| Compound | Symmetry | Case | lab value | Functional | Remark | Result |
|---|---|---|---|---|---|---|
| tetragonal AgMg2AlTe4 | I-42m, No. 121 | - | - | r²SCANh | - | calculated least direct gap 2.85 eV; calculated band gap with spin-orbit coupling 2.65 eV; density 4.48 g/cm³; energy above competing phases 5 meV/atom |
| orthorhombic Ca2Co2GeN | Immm, No. 71 | double counting: fixed, kelvin: 600, wavelength: 248 | - | r²SCAN+DMFT at 600 K with no U on the anions and a fixed double counting | - | paramagnet's gap in DMFT's optics 0.0 eV; reflectance at 248 nm by DMFT 29 %; absorption coefficient at 248 nm by DMFT 74.8 per μm; weight of the conductivity under 0.5 eV by DMFT, as a share of the bands' 87 %; solar absorptance of a metal's flat surface by DMFT 49 %; daylight transmittance of a metal's 10 nm film by DMFT 44 % |
| hexagonal La2O3 | P-3m1, No. 164 | - | - | r²SCANh | - | net moment 0.00 μB per atom |
| Cu2CdSiSe3S | Cm | - | - | r²SCAN+rVV10 | - | net moment 0.00 μB per atom |
| Pb2PtO4 | P42/mbc | temperature: 300 | - | Boltzmann equation in the hybrid HSE06 | - | mean lattice thermal conductivity at 300 K by the Boltzmann equation in HSE06 3.59 W/(m K); lattice thermal conductivity in its worst direction at 300 K by the Boltzmann equation in HSE06 2.28 W/(m K); ratio of the best direction's lattice thermal conductivity to the worst's at 300 K by the Boltzmann equation in HSE06 2.71; mean width of the phonons, as a share of their frequency, at 300 K by the Boltzmann equation in HSE06 2.17 %; share of the lattice thermal conductivity that is tunnelling between modes at 300 K by the Boltzmann equation in HSE06 5.80 % |
| ferroelectric LiTaO3 | R3c, No. 161 | temperature: 300 | thermal conductivity 4.4 W/(m K) (298 K) | Boltzmann equation in the hybrid HSE06 | - | mean lattice thermal conductivity at 300 K by the Boltzmann equation in HSE06 5.96 W/(m K); lattice thermal conductivity in its worst direction at 300 K by the Boltzmann equation in HSE06 5.31 W/(m K); ratio of the best direction's lattice thermal conductivity to the worst's at 300 K by the Boltzmann equation in HSE06 1.37; mean width of the phonons, as a share of their frequency, at 300 K by the Boltzmann equation in HSE06 3.10 %; share of the lattice thermal conductivity that is tunnelling between modes at 300 K by the Boltzmann equation in HSE06 7.00 % |
| orthorhombic HfRh2 | Pnma, No. 62 | - | - | r²SCAN | - | volume 15.8 Å³ per atom |
| ZnBeSi2N4 | I-4 | temperature: 300, grain: 1 | - | HSE | - | lattice thermal conductivity along c at 300 K by the Boltzmann equation in HSE06 62.19 W/(m K) |
| tetragonal Ca2AgGa7 | P-4m2, No. 115 | - | - | r²SCAN, from the Fermi surface | - | mean plasma frequency 4.77 eV |
| Y3Te2S2 | C2/m | - | - | r²SCAN | - | volume 28.1 Å³ per atom |
| normal spinel MgAl2O4 | - | - | - | DD-r²SCANH | - | excess of the least direct gap over the band gap by DD-r2SCANH 0.01 eV |
| orthorhombic MnIrSi | Pnma, No. 62 | - | ordered moment 3.8 μB (for Mn, non-collinear cycloidal magnetic structure, neutron scattering) | r²SCAN | - | largest atomic moment 3.86 μB; magnetisation 0.00 T; size of the spin polarisation at Fermi level 0.00 %; lead of parallel spins over the best other order -24 meV per magnetic atom |
| rhombohedral AlSiSe | R-3m, No. 166 | - | - | r²SCAN+D4 | - | lattice thermal conductivity in r2SCAN with dispersion forces at 300 K in the best direction 41.5 W/(m K) |
| MgHgSn2P4 | I-4 | - | - | HSE06+D3 | - | energy of formation -0.20 eV per atom |
| PrNHCl | P63mc | - | - | HSE | 4f levels left out | calculated least direct gap 4.98 eV |
| trigonal ordered AgIn0.5Ga0.5O2 | P-3m1, No. 164 | carriers: electrons | - | PBEsol, with HSE06's band energies | - | acoustic phonons' share of the electrons' resistance, to the nearest 5% 5 %; electrons' density-of-states mass on HSE06's bands 0.34 mₑ |